Calculated properties

[r²SCAN+rVV10] bare Ru(0001) surface, surface Ru atom (bonded to 9 Ru, and to N of the adsorbate; 0.1 Å above the adsorbate-free surface's top heavy atom) beside intact adsorbed N2, surface coverage 0.99 nm⁻²: shortest bond length Ru-Ru = 2.67 Å, longest bond length Ru-Ru = 2.73 Å, bond length Ru-N (to the adsorbate) = 1.97 Å